First-principles data

formula, case, method, remark, result
O-terminated TiN(111) with 1 ML O on the sites of the next N layer and H on 1/3 of the O atoms, "reaction Ru(PhEt)(Et-chd) → Ru(PhEt)* + Et-chd (with further changes of bonds; Ru(PhEt)(Et-chd) = (1-ethyl-1,4-cyclohexadiene)(ethylbenzene)ruthenium), 0.93 nm² cell", rev-vdW-DF2//r²SCAN+rVV10, "r2SCAN+rVV10 missed its lab check on barriers; from a constrained structure, not a true saddle", transition-state energy (relative to the separated reactants) 0.12 eV
clean Cu(111) surface, "reaction Ru(tmm)(CO)3 → Ru(tmm)(CO)2* + CO* (Ru(tmm)(CO)3 = tricarbonyl(trimethylenemethane)ruthenium) at a full inhibitor layer of butyltrihydroxysilane (bound by Si(nBu)(OH)3 → SiC4H11O3* + ½ H2; 5.4 per nm²), less one molecule per cell,, 1.48 nm² cell", rev-vdW-DF2//r²SCAN+rVV10, "not checked against measurements; a lower path may exist; a surface atom is drawn up, over an unknown barrier; from a constrained structure, not a true saddle; the inhibitors move aside, over an unknown barrier; the reference layer relaxed to a lower form", "transition-state energy (relative to the separated reactants) 3.93 eV; activation barrier (from the adsorbed state) 4.26 eV; shift of the transition-state energy by the inhibitor (inhibited less uninhibited surface, each at its best site) 3.98 eV"
(2×2)-O/Ru(0001) with 1/4 ML of O at hcp sites, "bis(ethylcyclopentadienyl)ruthenium adsorbed on a full inhibitor layer of (dimethylamino)trimethylsilane (bound by SiMe3(NMe2) → SiC3H9* + C2H6N*; 1.1 per nm²), 1.76 nm² cell", rev-vdW-DF2//r²SCAN+rVV10, not checked against measurements, molecular adsorption energy (negative if bound) -0.83 eV
bare Cu(111) versus amorphous SiO2 with 4.1 OH per nm², "initial uptake of Si(NCO)4 with no inhibitor, precursor at 10 Pa", transition-state theory on rev-vdW-DF2//r²SCAN+rVV10 (no better than guessing on published processes), "this method missed its lab check on sticking probabilities; first steps on ideal surfaces, not a film's selectivity; one patch of a glass that a learned potential made; the reference surface relaxed to a lower form; the slab has a lower form; this approach missed its lab check on selectivity; uptake on Cu(111) may be too high", log10 of the uptake rate on Cu(111) over that on SiO2 (150 °C) -2.9
"NH₂/NH-terminated amorphous Si₃N₄ (4.3 NH₂/nm², 4.3 NH/nm²)", "reaction N-H* + CCTBA → N-Co2(CO)6(C6H10·H)* (with further changes of bonds; CCTBA = dicobalt hexacarbonyl tert-butylacetylene), 1.16 nm² cell", optB88-vdW//r²SCAN+rVV10, "r2SCAN+rVV10 missed its lab check on barriers; a higher saddle may lie on the way; a lower path may exist; a lower, reacted state exists; its edge-sharing tetrahedra may be unusually reactive; one patch of a glass that a learned potential made; the slab has a lower form", activation barrier (from the adsorbed state) 2.25 eV
"methylated amorphous SiO2 (a model of SiOCH), with 2.8 Si-CH3 and 1.4 OH per nm², carrying the product of O-H* + Mo(MeCp)(CO)2(NO) → O-Mo(CO)2(NO)* + MeCpH", "reaction Mo(CO)2(NO)* + H2 → Mo(CO)(NO)(H2)* + CO, 1.45 nm² cell", HSE06-D3(BJ)//r²SCAN+rVV10, not checked against measurements; one patch of a glass that a learned potential made; the slab may have a lower form, reaction energy (from the separated reactants to the adsorbed products) 1.11 eV; reaction energy (from the separated reactants to the separated products) 1.22 eV; desorption energy of the gaseous product 0.11 eV
bare W(110), "reaction MoCp2H2 → MoH(C5H5)2* + H* (MoCp2H2 = bis(cyclopentadienyl)dihydridomolybdenum) at a full inhibitor layer of aniline (bound by aniline → C6H6N* + ½ H2; 2.7 per nm²), less one molecule per cell,, 1.48 nm² cell", rev-vdW-DF2//r²SCAN+rVV10, not checked against measurements; other bonds change too, reaction energy (from the separated reactants to the adsorbed products) -1.58 eV
"amorphous MoO₃ with an OH density of 4.1 nm⁻², as a model of native Mo oxide", "reaction [C4H10O3P]* + Ru(tmm)(CO)3 → [C4H10O3P]Ru(tmm)(CO)2* + CO (Ru(tmm)(CO)3 = tricarbonyl(trimethylenemethane)ruthenium) at a full inhibitor layer of butylphosphonic acid (bound by BuPO3H2 + OH* → PC4H10O3* + H2O; 3.4 per nm²), less one molecule per cell,, 1.46 nm² cell", optB88-vdW//r²SCAN+rVV10, "not checked against measurements; its electronic state is in doubt; may be too low, as electrons probably enter the slab's coarsely sampled conduction band; one patch of a glass that a learned potential made; the reference layer relaxed to a lower form", reaction energy (from the separated reactants to the adsorbed products) 0.49 eV; reaction energy (from the separated reactants to the separated products) 0.79 eV
uncovered cubic TaN(100) in a distorted form, "reaction Mo(cht)(CO)3 → Mo(cht)(CO)2* + CO* (Mo(cht)(CO)3 = tricarbonyl(cycloheptatriene)molybdenum), 1.54 nm² cell", optB88-vdW//r²SCAN+rVV10, r2SCAN+rVV10 missed its lab check on barriers; a structure isn't fully relaxed; its electronic state is in doubt; the ideal slab's distortion is peculiar to this cell, transition-state energy (relative to the separated reactants) -1.74 eV
"bare NiSi(010), in the setting Pnma, whose b is the shortest axis", "MoO2Cl2 adsorbed on a full inhibitor layer of aniline (bound by aniline → C6H6N* + H*; 2.7 per nm²), less one molecule per cell,, 1.13 nm² cell", rev-vdW-DF2//r²SCAN+rVV10, not checked against measurements; the slab has a lower form, molecular adsorption energy (negative if bound) -2.33 eV
"bare WC(0001), ending in W versus amorphous SiO2 with 4.1 OH per nm²", "initial uptake of tetrakis(ethylmethylamido)hafnium with no inhibitor, precursor at 10 Pa", transition-state theory on rev-vdW-DF2//r²SCAN+rVV10 (no better than guessing on published processes), "this method missed its lab check on sticking probabilities; first steps on ideal surfaces, not a film's selectivity; one patch of a glass that a learned potential made; the slab has a lower form; this approach missed its lab check on selectivity; uptake on SiO2 may be too high; uptake on WC(0001) may be too high", log10 of the uptake rate on WC(0001) over that on SiO2 (150 °C) 0.0; log10 of the uptake rate on WC(0001) over that on SiO2 (250 °C) 0.0; log10 of the uptake rate on WC(0001) over that on SiO2 (350 °C) 0.0
amorphous HfO₂ with 6.7 OH per 100 Å² of surface, "reaction O-H* + HfCl4 → O-HfCl3* + HCl at a full inhibitor layer of p-toluidine (bound by toluidine + OH* → C7H8N* + H2O; 4.2 per nm²), 1.19 nm² cell", ωB97M-V//r²SCAN+rVV10, not checked against measurements; an unconfirmed saddle; one patch of a glass that a learned potential made; other bonds change too, "transition-state energy (relative to the separated reactants) 1.10 eV; activation barrier (from the adsorbed state) 1.56 eV; shift of the transition-state energy by the inhibitor (inhibited less uninhibited surface, each at its best site) 2.71 eV"
amorphous TiO₂ with 4.1 OH/nm² after O-H* + Ru(cymene)(chd) → O-Ru(cymene)(chd·H)*, "reaction Ru(cymene)(chd·H)* + H2 → RuH(cymene)* + chd·H2, 1.46 nm² cell, gas at 10 Pa", transition-state theory on r²SCAN+rVV10, "not checked against measurements; a lower path may exist; an approximate top, which may be no true saddle; one patch of a glass that a learned potential made", Arrhenius activation energy of the reaction from the adsorbed state (250 °C) 1.04 eV; log10 of the prefactor of the reaction from the adsorbed state in s⁻¹ (250 °C) 10.5; log10 of the rate constant of the reaction from the adsorbed state in s⁻¹ (250 °C) 0.5; log10 of the reverse rate constant in s⁻¹ (250 °C) 6.0; log10 of the reaction probability per collision (250 °C) -12.6
clean Pt(111) surface, "reaction MoO2Cl2 → MoO2Cl* + Cl* at a full inhibitor layer of pyridine (bound by pyridine → C5H4N* + ½ H2; 4.2 per nm²), less one molecule per cell,, 1.67 nm² cell, gas at 10 Pa", transition-state theory on rev-vdW-DF2//r²SCAN+rVV10, not checked against measurements; with estimated vibrations, "Arrhenius activation energy of the reaction from the adsorbed state (400 °C) 0.10 eV; log10 of the rate constant of the reaction from the adsorbed state in s⁻¹ (400 °C) 12.4; log10 of the reverse rate constant in s⁻¹ (400 °C) 11.9; log10 of the forward rate per site in s⁻¹, ignoring the reverse reaction (400 °C) 4.2"
H–Si(110) (every top-layer Si singly H-terminated), "reaction Ru(tmm)(CO)3 → Ru(tmm)(CO)2* + CO (Ru(tmm)(CO)3 = tricarbonyl(trimethylenemethane)ruthenium), 1.25 nm² cell", ωB97M-V//r²SCAN+rVV10, not checked against measurements, reaction energy (from the separated reactants to the adsorbed products) 0.25 eV; reaction energy (from the separated reactants to the separated products) 0.40 eV; desorption energy of the gaseous product 0.15 eV
amorphous InGaZnO₄ with 6.9 OH per 100 Å² of surface, "tricarbonyl(trimethylenemethane)ruthenium adsorbed on a full inhibitor layer of aniline (bound by aniline + OH* → C6H6N* + H2O; 4.3 per nm²), 1.16 nm² cell, gas at 10 Pa", transition-state theory on r²SCAN+rVV10, not checked against measurements; one patch of a glass that a learned potential made; the slab has a lower form; with estimated vibrations, "log10 of the equilibrium fractional coverage by the intact molecule, ignoring reactions (250 °C) -8.8"